Calculated properties

Within CCSD(T)//PBE0-D3(BJ), the gas-phase reaction Zr(OMe)4 + NH3 → Zr(NH2)(OMe)3 + MeOH (remark: not checked against measurements) is found to have a reaction enthalpy change, ΔH$_{rxn}$ (298 K) of 78.1 kJ mol⁻¹.